Calculated properties

Task: estimate the r²SCAN result for a Ga atom (bonded to 4 O; 3.91 Å from the defect) at interstitial H (charge -1; as H on metal; nearest metals Zn at 1.7 Å, Zn at 1.8 Å, Zn at 1.9 Å, In at 3.3 Å and In at 3.3 Å) in amorphous oxide with a metal composition of In:Ga:Zn = 5:1:3 (remark: not checked against measurements; a learned potential made the glass; usually not the lowest form at this charge; without the cell's charged background, about 0.2 eV higher per unit of positive charge; with the core hole its sign may differ).
Answer: initial-state Ga 1s core-level binding energy shift relative to the Ga average in the defect-free film -0.14 eV and initial-state Ga 1s core-level shift (CLS) from the same atom's binding energy in the pristine structure -0.08 eV

Q: What does GGA-PBEsol give for scandium-doped wurtzite AlN (50% of cation sites) with dopants only in alternate basal planes (no external stress, supercell composition Al24Sc24N48, one polar domain)?
A: The piezoelectric modulus e31 is -0.61 C/m2, the piezoelectric modulus e15 is -0.30 C/m2 and the effective piezoelectric stress coefficient e31,f of a clamped film is -2.34 C/m2.